Compound	Space group	System	Method	Remark	Result
BiLa4Sb	I4mm, No. 107	substitutional As on the Sb site, site fraction 1/5	PBE	-	substitution energy -0.13 eV
ordered Ge0.25Si0.75	P3m1, No. 156	substitutional Sb on the Si site (site 8 of 9), site fraction 1/27	PBEsol	-	substitution energy 0.96 eV
GaAl4ScN6	Cm, No. 8	-	PET-OMAD-S (machine-learned potential)	-	Voigt–Reuss–Hill shear modulus 170.6 GPa; isotropic Young's modulus in the Voigt–Reuss–Hill (VRH) scheme 412.8 GPa; frequency of the highest optical mode at Γ in the computed cell 763.0 1/cm; Sc5GaN6–Al5GaN6 mixing energy (C2/m endmembers as reference) 49.72 meV/atom; VRH Poisson's ratio 0.210; longitudinal sound speed in the polycrystalline material 9.920 km s⁻¹
NaScBi2Sb2	Amm2	-	r2SCAN	-	N(E) within ~0.4 eV of E_F 0.368 states/eV per atom
(110)-oriented CoVSi surface	F-43m, No. 216	9.5-Å-thick slab	r2SCAN	-	E_surf 2.95 J m⁻²
(11-20)-oriented ordered Ba0.5Ca0.5F2 surface	R-3m, No. 166	4.1-Å-thick slab	PW91	doubtful: it includes the strain energy of another functional's geometry	E_surf 0.29 J m⁻²
(11-20)-oriented ordered Sc0.5In0.5N surface	R-3m, No. 166	8.2-Å-thick slab	HSE06	-	calculated minimum vertical band gap 0.914 eV
PbSnTe2	-	(110) film, about 10 Å thick ({100} on the underlying cubic axes), with Ge for the outermost Sn	PBEsol	-	avg. NN distance r_NN 3.034 angstrom; vertical distance between the top and bottom atoms 6.297 angstrom; substituent–host nearest-neighbor distance in the film 2.820 angstrom
PtIrGeSi	Pm, No. 6	substitutional Zn on the Pt site (10-fold site), with 12.5% zinc and -1.5% equibiaxial strain parallel to (001) in the ordered crystal's frame	LDA	-	N(E) within ~0.4 eV of E_F 0.229 states/eV per atom
FeCo	P4/mmm, No. 123	with -3.6% equibiaxial strain applied parallel to (001)	PBEsol	-	unit-cell parameter a 2.698 angstrom; unit-cell parameter c 2.940 angstrom
ordered Ti4CSe0.5S0.5	C222, No. 21	-	PET-MAD-S 1.6 (machine-learned potential)	-	Voigt–Reuss–Hill shear modulus 51.66 GPa; isotropic Young's modulus in the Voigt–Reuss–Hill (VRH) scheme 135.3 GPa; frequency of the highest optical mode at Γ in the computed cell 687.2 1/cm; Ti4CS–Ti4CSe mixing energy (I-4m2 endmembers as reference) -2.526 meV/atom; VRH Poisson's ratio 0.310; longitudinal sound speed in the polycrystalline material 6.425 km s⁻¹
(11-20)-oriented PbSiC2 surface	P3m1, No. 156	5.1-Å-thick slab	PET-OMat-S (machine-learned potential)	-	E_surf 1.03 J m⁻²